Simulation summary

We ran GGA-PBEsol on Cl substituting for O (site 1 of 4) in KLa2TaO6 (space group C2/m) (1 in 24) and found that its energy of substitution is 4.08 eV. When the (110) surface of francium potassium aluminum chloride (Fr2KAlCl6) (space group Fm-3m) (7.5 Å film) is calculated with GAM, the ionization potential is 6.18 eV. When Al4Ga4SeSTe10 (space group P1) is calculated with PET-OMAD-S (machine-learned potential), the speed of sound (shear waves, polycrystal) is 1.886 km s⁻¹ and the Θ_D (elastic) is 201.3 K. We ran HSE on the (110) Pb3SSeTe surface (space group C2/m) (12.4 Å film) and found that its surface energy γ is 0.20 J/m². When a neutral Hf antisite on the Ni site (HfNi) in hafnium nickel germanide (HfNiGe2) (space group P4/nmm) (32-atom cell) is calculated with GGA-PBEsol, the DOS within ~0.4 eV of E_F is 0.514 states/eV per atom. We ran HSE on a neutral In-site vacancy (VIn) (site 3 of 3) in ordered InP0.6Sb0.4 (space group C2) (40-atom cell, from the pure elements) (remark: doubtful: it includes the strain energy of another functional's geometry) and found that its defect formation energy is 4.31 eV. We ran HSE on a (10-11) thin film of intermetallic RhPt (about 9 Å thick ({533} on the underlying cubic axes), with Co for the outermost Pt) and found that its DOS within ~0.2 eV of E_F is 0.537 states/eV per atom, its spin polarization around the Fermi energy is -41.74 % and its maximum atom-resolved spin moment is 2.486 μ_B. We ran r2SCAN+D3(BJ) on cadmium indium selenide (CdIn7Se8) (space group Cm) (far pair) and found that its pair interaction energy E_int (negative values indicate attraction) is 0.000 eV. When AcNaPb2S3Se (space group Imm2) is calculated with r²SCAN, the harmonic mean of the directional hole effective masses is 0.463 m0 and the energy relative to the composition-weighted average of NaAcPb2S4 and NaAcPb2Se4 in their I-4m2 forms is 16.23 meV atom⁻¹. When neutral interstitial Zr (Zr_i) in ordered Hf0.25Zr0.75Se2 (space group R-3m) (24-atom cell) is calculated with r2SCAN+D3(BJ), the maximum atomic displacement in the host lattice is 0.108 angstrom. When BFe6GeSi (space group P-6) is calculated with GGA-PBEsol, the energy relative to the composition-weighted average of Fe6BGe2 and Fe6BSi2 in their P-62m forms is -0.393 meV atom⁻¹, the G_H is 96.32 GPa, the Young's modulus E in the Hill approximation is 250.9 GPa, the largest normal-mode wavenumber at the simulation cell's Brillouin-zone center is 624.9 cm^-1, the polycrystalline Poisson's ratio ν (Hill average) is 0.302 and the longitudinal wave speed c_L in a polycrystal is 6.639 km s⁻¹. When a (110) thin film of intermetallic BaSrIn (about 14 Å thick, with Ca for the outermost Ba) is calculated with HSE, the DOS within ~0.2 eV of E_F is 1.123 states/eV per atom. When a neutral Co vacancy in Sc4IrCo2 (space group R-3m) (28-atom cell, from the pure elements) is calculated with MACE-MPA-0 (machine-learned potential), the defect formation energy is 0.98 eV. We ran HSE12 on intermetallic Sc2HfRu3 (space group P4/mmm) and found that its theoretical E_g is 0.00 eV. We ran PBEsol+DMFT on intermetallic Fe2Pd3Ni (space group C2/m) and found that its theoretical E_g is 0.00 eV. We ran r²SCAN on a (0001) thin film of intermetallic Rh2Ni3 (about 10 Å thick ({111} on the underlying cubic axes), with Co for the outermost Ni) and found that its DOS within ~0.2 eV of E_F is 0.762 states/eV per atom, its spin polarization around the Fermi energy is -52.04 % and its maximum atom-resolved spin moment is 2.181 μ_B. We ran HSE on a neutral Na-site vacancy (VNa) (site 2 of 2) in NaYO2 (sodium yttrium oxide) (space group C2/c) (32-atom cell, from the pure elements) (remark: doubtful: it includes the strain energy of another functional's geometry) and found that its defect formation energy is 4.58 eV. When P incorporated on the Se sublattice (PSe) (5-fold site) in calcium yttrium selenide (CaY2Se4) (space group P2/m) (1 in 16) is calculated with DD-RSH-CAM, the theoretical largest energy gap near the Fermi level is 1.162 eV, the theoretical ε(lowest unoccupied) − ε(highest occupied) is 1.051 eV, the total spin magnetic moment of the cell is 1 μ_B and the maximum atom-resolved spin moment is 0.534 μ_B. When Hg substituting for Au (site 4 of 7) in Au13Cu3 (space group Amm2) (1 in 26) is calculated with HISS, the DOS within ~0.4 eV of E_F is 0.214 states/eV per atom. When Ag incorporated on the Mo sublattice (AgMo) in intermetallic TaNbMoCr (space group F-43m) (1 in 8) is calculated with r²SCAN, the length of lattice vector a is 6.321 angstrom, the average distance from the dopant site to its 8 nearest neighbors is 2.780 angstrom and the relative change in volume per atom is 0.428 %. We ran GGA-PBEsol on VCrFe2 (space group F-43m) and found that its length of lattice vector a is 5.632 angstrom. We ran r2SCAN+D3(BJ) on nickel aluminum selenide (Ni5AlSe2) (space group I4/mmm) and found that its length of lattice vector a is 3.534 angstrom, its unit-cell edge length c is 18.16 angstrom, its mass density is 7.003 g/cm³, its ⟨d_NN⟩ is 2.350 angstrom and its average layer-to-layer distance is 9.082 angstrom. We ran HSE on a neutral As antisite on the Ga site (AsGa) (site 4 of 4) in AsGa4InP4 (space group R3m) (30-atom cell, from the pure elements) and found that its defect formation energy is 2.70 eV. When Ag incorporated on the Cu sublattice (AgCu) in Cu3Ge (copper germanide) (space group P63/mmc) (1 in 18) is calculated with SevenNet-0 (machine-learned potential), the energy of substitution is 0.38 eV.